Computed values

With RPBE//rev-vdW-DF2, we obtain for NH3 adsorbed on Ru(0001) precovered with 1.3 PhEt per nm² (1.59 nm² cell, PhEt: ethylbenzene) (remark: the same calculation in rev-vdW-DF2 missed its lab check on clean surfaces; the clean surface's cell may differ in width) an adsorption energy difference from the bare surface (positive if weaker) of 0.22 eV.
Calculations on Al(CH3)3 adsorbed on the Mo(110) surface precovered with 7.1 × 10^14 F atoms/cm² (1.12 nm² cell) with RPBE//rev-vdW-DF2 (remark: the same calculation in rev-vdW-DF2 missed its lab check on clean surfaces; the layer rearranges into a higher form than its reference, and a lower one may exist; an adsorbed state may be short-lived) yield an adsorption energy difference from the bare surface (positive if weaker) of 0.78 eV.